First-principles data

When gaseous Mo(vtms)(CO)4 (name: tetracarbonyl(vinyltrimethylsilane)molybdenum) is calculated with ωB97X-D3(BJ) (remark: a structure keeps a stray imaginary mode), the shortest Mo-C distance (center to ligand) is 1.938 Å, the longest Mo-C distance (center to ligand) is 2.444 Å, the smallest C-Mo-C angle is 85 degrees, the largest C-Mo-C angle is 169 degrees, the smallest C-Mo-vtms angle is 93 degrees and the largest C-Mo-vtms angle is 173 degrees.